ωB97M-V//r2SCAN+rVV10 gives bis(ethylcyclopentadienyl)ruthenium adsorbed on a full inhibitor layer of 1,2-ethanedithiol (bound by ethanedithiol + NH2* → C2H5S2* + NH3; 3.4 per nm²), less one molecule per cell, on amorphous Si$_{3}$N$_{4}$ with 4.3×10¹⁴ cm⁻² NH$_{2}$ and 4.3×10¹⁴ cm⁻² NH (surface cell area 1.16 nm²) (remark: not checked against measurements; one patch of a glass that a learned potential made; the reference layer relaxed to a lower form; the slab has a lower form) a molecular ΔE$_{ads}$ (negative for binding) of -0.96 eV. transition-state theory on r2SCAN+rVV10 gives the reaction C5H14NSi* → CH3* + C4H11NSi* at a full inhibitor layer of (dimethylamino)trimethylsilane (bound by SiMe3(NMe2) → SiC5H14N* + ½ H2; 2.0 per nm²) on bare Co(0001) (1.47 nm² cell) (remark: this method missed its lab check on layers' densities and losses; faster ways of decomposing weren't searched; the product can fall back, so it assumes a further step that takes 1 s; the products may lie far above their lowest places; with estimated vibrations) a log10 of the net turnover frequency in s⁻¹ at 150 °C, neglecting competing reactions of -1.1, a log10 of the net turnover frequency in s⁻¹ at 250 °C, neglecting competing reactions of -1.1, a log10 of the net turnover frequency in s⁻¹ at 350 °C, neglecting competing reactions of -1.1 and a log10 of the net turnover frequency in s⁻¹ at 450 °C, neglecting competing reactions of -1.1. r2SCAN+rVV10 predicts that MoO2Cl2 adsorbed on a full inhibitor layer of benzaldehyde (bound by benzaldehyde → benzaldehyde*; 2.2 per nm²), less one molecule per cell, on bare TiN(100) (1.78 nm² cell) (remark: not checked against measurements) has a molecular ΔE$_{ads}$ (negative for binding) of -4.74 eV. optB88-vdW//r2SCAN+rVV10 predicts that the reaction hexyne → C6H9* + H* (by C-H scission, on the surface's metal atoms; hexyne = 3-hexyne) on distorted cubic TaN(100), bare (surface cell area 1.54 nm²) (remark: r2SCAN+rVV10 missed its lab check on barriers; a structure isn't fully relaxed; its electronic state is in doubt; the ideal slab's distortion is peculiar to this cell) has an energy barrier with respect to the adsorbed state of 1.21 eV and a ΔE$_{TS}$ (vs. separated reactants) of -1.03 eV. transition-state theory on optB88-vdW//r2SCAN+rVV10 predicts that the reaction Ru(tmm)(CO)3 → Ru(tmm)(CO)2* + CO* (Ru(tmm)(CO)3 = tricarbonyl(trimethylenemethane)ruthenium) at a full inhibitor layer of aniline (bound by aniline → C6H6N* + ½ H2; 3.7 per nm²), less one molecule per cell, on bare Cu(110) (1.08 nm² cell, gas at 10 Pa) (remark: not checked against measurements; the inhibitors move aside, over an unknown barrier; the top may be a constrained point on the way into the layer; with estimated vibrations) has an Arrhenius activation energy for reaction from the adsorbed state (250 °C) of 0.89 eV, a log10(k/s⁻¹) from the adsorbed state at 250 °C of 3.9, a log10 of the backward rate constant (s⁻¹) at 250 °C of 8.4 and a log10(forward TOF / s⁻¹) at 250 °C, without the back reaction of -2.3. transition-state theory on ωB97M-V//r2SCAN+rVV10 predicts that the reaction Hf(NMe2)4 → HfC8H24N4(H)* (in which the surface's O-H bond parts, with what it took from the surface in brackets; Hf(NMe2)4 = tetrakis(dimethylamido)hafnium) at a full inhibitor layer of isopropanol (bound by iPrOH + OH* → C3H7O* + H2O; 5.0 per nm²) on amorphous HfO$_{2}$ surface bearing 6.7 OH groups per nm² (1.19 nm² periodic slab, gas held at 10 Pa) (remark: not checked against measurements; a product has no bond to the surface, and might desorb; one patch of a glass that a learned potential made; the product can fall back, so it assumes a further step that takes 1 s; with estimated vibrations) has a log10 of the net turnover frequency in s⁻¹ at 150 °C, neglecting competing reactions of -29.7, a log10 of the net turnover frequency in s⁻¹ at 250 °C, neglecting competing reactions of -28.0 and a log10 of the net turnover frequency in s⁻¹ at 350 °C, neglecting competing reactions of -26.9. transition-state theory on HSE06-D3(BJ)//r2SCAN+rVV10 predicts that the reaction [C7H18NO2Si]* + Ru(tmm)(CO)3 → [C7H18NO2Si]Ru(tmm)(CO)2* + CO (Ru(tmm)(CO)3 = tricarbonyl(trimethylenemethane)ruthenium) at a full inhibitor layer of (3-aminopropyl)triethoxysilane (bound by APTES + H* → SiC7H18NO2* + C2H6O; 0.7 per nm²) on SiOCH, modeled as methylated amorphous SiO$_{2}$ with 2.8 Si-CH$_{3}$ and 1.4 OH per nm² (1.45 nm² periodic slab, gas held at 10 Pa) (remark: not checked against measurements; an unconfirmed saddle; one patch of a glass that a learned potential made; the slab may have a lower form; with estimated vibrations) has an Arrhenius activation energy for reaction from the adsorbed state (250 °C) of 1.95 eV, a log10(k/s⁻¹) from the adsorbed state at 250 °C of -5.7, a log10 of the backward rate constant (s⁻¹) at 250 °C of 2.0 and a log10 of the reactive sticking probability at 250 °C of -17.3. rev-vdW-DF2//r2SCAN+rVV10 predicts that the reaction Mo(C6H6)2 → C12H11Mo* + H* (by C-H scission) at a full inhibitor layer of butanethiol (bound by BuSH → C4H9S* + ½ H2; 6.1 per nm²) on bare (110) face of tungsten (surface cell area 1.48 nm²) (remark: not checked against measurements; from a constrained structure, not a true saddle; the inhibitors move aside, over an unknown barrier) has an energy barrier with respect to the adsorbed state of 6.94 eV. HSE06-D3(BJ)//r2SCAN+rVV10 predicts that the reaction SiH3Cl → SiH3* + Cl* (with one of the surface's OH pulled off it and onto the Si in the product's settled form, so that the unit has no bond to the surface) on amorphous Al$_{2}$O$_{3}$ surface bearing 7.2 OH groups per nm² (surface cell area 1.11 nm²) (remark: not checked against measurements; a product has no bond to the surface, and might desorb; one patch of a glass that a learned potential made; the slab has a lower form) has a reaction energy with the products still adsorbed and the surface annealed, referenced to the separated reactants of -1.11 eV. transition-state theory on r2SCAN+rVV10 predicts that HfCl4 adsorbed on a full inhibitor layer of butylphosphonic acid (bound by BuPO3H2 → PC4H10O3* + H*; 2.8 per nm²), less one molecule per cell, on wurtzite-type CoO(0001) surface with a bridging OH coverage of 5.7 nm⁻² (model of the native oxide of Co) (surface cell area 1.40 nm²) (remark: not checked against measurements; with estimated vibrations) has an Arrhenius desorption activation energy of the intact molecule at 250 °C of 3.03 eV, a log10 of the desorption prefactor of the molecularly adsorbed species in s⁻¹ at 250 °C of 17.9, a log10 of the molecular desorption rate constant in s⁻¹ at 150 °C of -18.2, a log10 of the molecular desorption rate constant in s⁻¹ at 250 °C of -11.3 and a log10 of the molecular desorption rate constant in s⁻¹ at 350 °C of -6.6. transition-state theory on rev-vdW-DF2//r2SCAN+rVV10 gives the reaction O-H* + MoCl5 → O-MoCl4* + HCl at a full inhibitor layer of trimethoxy(propyl)silane (bound by Si(nPr)(OMe)3 + H* → SiC5H13O2* + CH4O; 2.0 per nm²) on model native oxide of W: a-WO$_{3}$, 4.1 OH nm⁻² (1.46 nm² periodic slab, gas held at 10 Pa) (remark: not checked against measurements; a surface atom is drawn up, over an unknown barrier; one patch of a glass that a learned potential made; with estimated vibrations) a k$_{B}$ T² d ln k$_{des}$/dT for the gaseous product at 400 °C of 0.59 eV and a log10 k$_{des}$ (k$_{des}$ in s⁻¹) for the gaseous product at 400 °C of 10.3. transition-state theory on r2SCAN+rVV10 predicts that the reaction [C3H4F3S]* + Ru(tmm)(CO)3 → [C3H4F3S]Ru(tmm)(CO)2* + CO (Ru(tmm)(CO)3 = tricarbonyl(trimethylenemethane)ruthenium) at a full inhibitor layer of CF3C2H4SH (bound by CF3C2H4SH → C3H4SF3* + ½ H2; 5.7 per nm²), less one molecule per cell, on bare (0001) face of ruthenium (1.57 nm² periodic slab, gas held at 10 Pa) (remark: not checked against measurements; other bonds change too; the reference layer relaxed to a lower form; the separated products may be too high; with estimated vibrations) has a k$_{B}$ T² d ln k$_{des}$/dT for the gaseous product at 250 °C of 1.72 eV, a log10(ν$_{des}$ / s⁻¹) of the gaseous product at 250 °C of 14.6 and a log10 k$_{des}$ (k$_{des}$ in s⁻¹) for the gaseous product at 250 °C of -2.0. rev-vdW-DF2//r2SCAN+rVV10 gives the reaction MoO2Cl2 → MoO2Cl2* (between the inhibitors) at a full inhibitor layer of butanethiol (bound by BuSH → C4H9S* + ½ H2; 6.5 per nm²), less one molecule per cell, on pristine NiAl(110) (surface cell area 0.92 nm²) (remark: not checked against measurements; the reference layer relaxed to a lower form) a reaction energy from the separated reactants to the adsorbed products of -1.69 eV. transition-state theory on optB88-vdW//r2SCAN+rVV10 gives MoCl5 adsorbed on a full inhibitor layer of butylphosphonic acid (bound by BuPO3H2 → PC4H10O3* + ½ H2; 4.8 per nm²) on bare Pt(111) (1.67 nm² cell, gas at 10 Pa) (remark: not checked against measurements; with estimated vibrations) a log10 of the equilibrium site occupancy (fraction of sites) by the intact molecule at 400 °C, neglecting reactions of -6.8. transition-state theory on HSE06-D3(BJ)//r2SCAN+rVV10 predicts that the reaction MoOCl4 → MoOCl4 (which only trades Cl with the surface, and is left with no bond to it) on Si(100)-2×1:Cl, with a single Cl on every dimer atom (1.18 nm² periodic slab, gas held at 10 Pa) (remark: r2SCAN+rVV10 missed its lab check on sticking probabilities; a product has no bond to the surface, and might desorb; the product can fall back, so it assumes a further step that takes 1 s; the saddle covers only part of the step) has a log10 of the net turnover frequency in s⁻¹ at 150 °C, neglecting competing reactions of -9.0, a log10 of the net turnover frequency in s⁻¹ at 250 °C, neglecting competing reactions of -9.6, a log10 of the net turnover frequency in s⁻¹ at 350 °C, neglecting competing reactions of -10.1 and a log10 of the net turnover frequency in s⁻¹ at 450 °C, neglecting competing reactions of -10.4. r2SCAN+rVV10 predicts that H2 adsorbed on O-Mo(C$_{6}$H$_{6}$)(C$_{6}$H$_{6}$·H)*-decorated amorphous Ta$_{2}$O$_{5}$ (4.7 OH per nm²), made by O-H* + Mo(C$_{6}$H$_{6}$)$_{2}$ → O-Mo(C$_{6}$H$_{6}$)(C$_{6}$H$_{6}$·H)* (surface cell area 1.27 nm²) (remark: one patch of a glass that a learned potential made; the slab has a lower form) has a change in the surface-normal dipole moment per cell on adsorption, positive if its positive end is on the vacuum side of -0.01 e Å, a zero-point energy (ZPE) contribution to the adsorption energy of 0.05 eV and an entropy change upon adsorption within the harmonic approximation, T = 250 °C, p = 1 bar of -68 J/(mol K). transition-state theory on r2SCAN+rVV10 gives the reaction MoF6 → MoF4* + F* + F* at a full inhibitor layer of butanethiol (bound by BuSH → C4H9S* + ½ H2; 5.9 per nm²) on bare (110) face of molybdenum (1.54 nm² periodic slab, gas held at 10 Pa) (remark: not checked against measurements; each molecule is taken to wait as the bound ion; from a constrained structure, not a true saddle; the inhibitors move aside, over an unknown barrier; the top may be a constrained point on the way into the layer; with estimated vibrations) a log10 of the backward rate constant (s⁻¹) at 400 °C of 0.7. transition-state theory on optB88-vdW//r2SCAN+rVV10 (no better than guessing on published processes) predicts that the initial uptake of tetrakis(ethylmethylamido)hafnium with no inhibitor on disordered RuO2 layer on Ru(0001), with 3.8 OH per nm² (a model of ruthenium's native oxide) versus amorphous SiO2 with 4.1 OH per nm² (precursor at 10 Pa) (remark: r2SCAN+rVV10 missed its lab check on sticking probabilities; first steps on ideal surfaces, not a film's selectivity; one patch of a glass that a learned potential made; the slab has a lower form; this approach missed its lab check on selectivity; uptake on SiO2 may be too high; uptake on oxidised Ru may be too high) has a decades of uptake selectivity, oxidised Ru over SiO$_{2}$, at 150 °C of 0.0, a decades of uptake selectivity, oxidised Ru over SiO$_{2}$, at 250 °C of 0.0 and a decades of uptake selectivity, oxidised Ru over SiO$_{2}$, at 350 °C of 0.0. transition-state theory on optB88-vdW//r2SCAN+rVV10 predicts that tricarbonyl(trimethylenemethane)ruthenium adsorbed on a full inhibitor layer of butanethiol (bound by BuSH + OH* → C4H9S* + H2O; 4.1 per nm²), less one molecule per cell, on a-MoO$_{3}$ surface (4.1 OH nm⁻²) representing the native oxide of molybdenum (1.46 nm² periodic slab, gas held at 10 Pa) (remark: not checked against measurements; one patch of a glass that a learned potential made; with estimated vibrations) has a log10 of the equilibrium site occupancy (fraction of sites) by the intact molecule at 250 °C, neglecting reactions of -4.3. rev-vdW-DF2//r2SCAN+rVV10 predicts that the reaction Si-H* + HfCp(NMe2)3 → Si-Hf(C5H5)(NMe2)2* + HNMe2 (HfCp(NMe2)3 = (cyclopentadienyl)tris(dimethylamido)hafnium) on hydrogen-passivated Si$_{0.5}$Ge$_{0.5}$(100)-(2×1) surface with a single H on every dimer atom (surface cell area 1.22 nm²) (remark: not checked against measurements; one random arrangement of the alloy) has a reaction energy from the separated reactants to the adsorbed products of -0.51 eV, a net reaction energy with reactants and products at infinite separation of -0.15 eV and a desorption energy of the gaseous by-product of 0.36 eV. transition-state theory on r2SCAN+rVV10 predicts that the reaction O-[C3H9Si]* + Hf(NMe2)4 → O-Hf(NMe2)3* + [C3H9Si]NMe2 (Hf(NMe2)4 = tetrakis(dimethylamido)hafnium) at a full inhibitor layer of (dimethylamino)trimethylsilane (bound by SiMe3(NMe2) + H* → SiC3H9* + C2H7N; 2.5 per nm²) on amorphous Si2N2O with 1.7 NH2, 3.4 OH and 3.4 NH per nm² (1.18 nm² cell, gas at 10 Pa) (remark: not checked against measurements; an unconfirmed saddle; its edge-sharing tetrahedra may be unusually reactive; one patch of a glass that a learned potential made; the slab has a lower form; with estimated vibrations) has a log10 of the net turnover frequency in s⁻¹ at 150 °C, neglecting competing reactions of -33.9, a log10 of the net turnover frequency in s⁻¹ at 250 °C, neglecting competing reactions of -29.2 and a log10 of the net turnover frequency in s⁻¹ at 350 °C, neglecting competing reactions of -26.0.